Simulation summary

Crystal	Space group	Method	Result
monoclinic Ag3 Co1 F6	P21/c	r²SCAN+U	mean local plus induced spin moment per Co atom 4 μB
orthorhombic Mn1 O8 Sb1 Ti2	Cmmm	r²SCAN+U	mean local plus induced spin moment per Mn atom 4 μB